tetragonal Sr3Ru2O7 (under biaxial strain of -1.6% in the (001) plane) was studied in DFT (PBEsol), where its density of states within about 0.4 eV of the Fermi level equals 0.552 states/eV per atom, its spin polarisation near the Fermi level equals 1.90 % and its largest spin moment on one atom equals 0.570 μB.

Br5 Cl1 O6 Os3 (Fmm2) (ε = +2% along [100], all other strain components zero) was studied in TM, where its density of states within about 0.4 eV of the Fermi level equals 0.693 states/eV per atom.

Within DFT (PBEsol), Si7 Sn9 (P3m1) (P = 2 GPa) is found to have a density of states within about 0.4 eV of the Fermi level of 0.179 states/eV per atom.

Cu7 Mg1 S5 Se3 (P3m1) (under biaxial strain of +0.5% in the (0001) plane) was studied in SOGGA, where its density of states within about 0.4 eV of the Fermi level equals 0.730 states/eV per atom, its energy relative to the unstrained cell equals 0.230 meV/atom and its mean in-plane stress, positive in tension equals 0.444 GPa.

Co2 Ge1 Pt1 Si1 (Amm2) (P = 4 GPa) was studied in v2-sregTM, where its density of states within about 0.4 eV of the Fermi level equals 0.580 states/eV per atom and its largest spin moment on one atom equals 1.161 μB.

Within r2SCAN+SOC, Ag1 Cu3 Pb2 Te6 (P1) is found to have a density of states within about 0.4 eV of the Fermi level of 0.465 states/eV per atom.

Ni9ZnGa2 (P4/mmm) was studied in DFT (PBEsol), where its density of states within about 0.4 eV of the Fermi level equals 1.103 states/eV per atom, its spin polarisation near the Fermi level equals -30.07 % and its largest spin moment on one atom equals 0.395 μB.

Fe8 Ge3 Si1 Zr2 (Amm2) (antiferromagnetic order between adjacent (100) planes) was studied in HSE06 hybrid DFT, where its density of states within about 0.4 eV of the Fermi level equals 0.386 states/eV per atom, its largest spin moment on one atom equals 2.963 μB and its energy relative to the ferromagnetic start equals 82.40 meV per Fe atom.

Fe1 Pd12 Pt3 (P4/mmm) (P = 2.5 GPa) was studied in r2SCAN meta-GGA, where its density of states within about 0.4 eV of the Fermi level equals 1.146 states/eV per atom, its spin polarisation near the Fermi level equals -24.21 % and its largest spin moment on one atom equals 3.495 μB.

Ni1 Ru5 Si6 (C2/m) (under uniaxial strain of +2% in the [010] direction) was studied in DFT (PBEsol), where its density of states within about 0.4 eV of the Fermi level equals 0.432 states/eV per atom, its energy relative to the unstrained cell equals 3.158 meV/atom and its uniaxial stress, positive in tension equals 4.325 GPa.

Ir1 Nb1 (Pnma) was studied in HISS, where its density of states within about 0.4 eV of the Fermi level equals 0.522 states/eV per atom.

Al4 Mo1 Nb3 (Pmm2) was studied in HSE06 hybrid DFT, where its density of states within about 0.4 eV of the Fermi level equals 0.526 states/eV per atom.

Within r2SCAN meta-GGA, In3 O6 V1 (R3) (antiferromagnetic order between adjacent (10-10) planes) (remark: doubtful: the average over energy may be far from the value at the Fermi level itself, and can even change the other way) is found to have a density of states within about 0.4 eV of the Fermi level of 0.210 states/eV per atom.

Cu15 Pt1 (P-6m2) was studied in HSE06 hybrid DFT, where its density of states within about 0.4 eV of the Fermi level equals 0.266 states/eV per atom.

Within r2SCAN meta-GGA, L12 PtNi3 (Pm-3m) (antiferromagnetic order between adjacent (111) planes) is found to have a density of states within about 0.4 eV of the Fermi level of 1.484 states/eV per atom, a largest spin moment on one atom of 0.593 μB and an energy relative to the ferromagnetic start of 78.86 meV per Ni atom.

Within GFN1-xTB (tight binding), Mo1 Nb1 S8 W2 (P3m1) (remark: doubtful: it relaxed to a cell whose proportions differ from the given one's by over 8%) is found to have a density of states within about 0.4 eV of the Fermi level of 0.264 states/eV per atom.